| Formula | Space group | Case | Theory | Remark | CTL (+1/0) from the valence band edge at -1% strain, [100] uniaxial loading, most favourable orientation [eV] |
|---|---|---|---|---|---|
| 4H-SiC | P63mc | Al on C's site, in its lowest form at each charge | DFT-HSE06 | the same atoms are lower as another defect; the spin is unsure; it may have changed its form; not checked against measurements | 1.335 |